Computed values

Si5C3Ge2 (space group Cm), substitutional boron impurity at the carbon site (site 2 of 3), 16.7% B / PBEsol / unit cell dimension a: 11.81 angstrom / b: 3.222 angstrom / unit cell dimension c: 8.576 angstrom / average distance from the impurity site to the 3 nearest atoms: 1.994 angstrom / volumetric strain based on volume per atom: 1.999 %
MgLuYAl (space group F-43m) / PBEsol / unit cell dimension a: 7.202 angstrom / ρ_calc: 5.604 g cm⁻³ / nearest-neighbor distance averaged over all atoms: 3.118 angstrom / shortest interatomic contact: 3.118 angstrom
Mn2SSe (space group C2/m), Br substituting for Se, under +3.6% of biaxial strain in the (11-20) plane ({110} on the underlying cubic axes), 1 in 9 / PBEsol (remark: not the ground state) / unit cell dimension a: 6.426 angstrom / b: 3.532 angstrom / unit cell dimension c: 6.445 angstrom / average distance from the impurity site to the 6 nearest atoms: 2.781 angstrom / volumetric strain based on volume per atom: 0.551 %
ordered Ta0.5Nb0.5Co3 (space group P4/mmm), substitutional molybdenum impurity at the tantalum site, 1 in 4 / PBEsol / unit cell dimension a: 5.061 angstrom / unit cell dimension c: 3.580 angstrom / average distance from the impurity site to the 12 nearest atoms: 2.501 angstrom / volumetric strain based on volume per atom: -0.518 %